* Au2Pd2SnSb [Pmm2]: r2SCAN cell volume per atom 21.5 Å³/atom
* monoclinic In2GaSb2Bi [Cm]: PBE compression modulus 36 GPa
* Zr3C2 [P63/mmc], at 4 GPa: PBEsol calculated E_gap 0.00 eV
* A15 Ta3Ge: MACE-MPA-0 (machine-learned potential) cell volume per atom 16.7 Å³/atom
* RuCoNi3Al5 [Amm2], +3% uniaxial strain along [010]: r2SCAN+rVV10 net magnetization 0.15 μB per atom
* monoclinic GeSi2O6 [C2]: PBE cell volume per atom 13.7 Å³/atom
* monoclinic ordered GeS0.5Se0.5 [P21/m], uniaxial strain ∥ [100]: -2.4%: rev-vdW-DF2 effective mass of electrons 0.24 m0
* tetragonal ordered Ge0.5Si2.5N4 [I-4], +1.6% biaxial strain parallel to (001), zero out-of-plane strain: LDA (remark: doubtful) harmonic average of the effective mass of holes over crystal directions 1.330 m0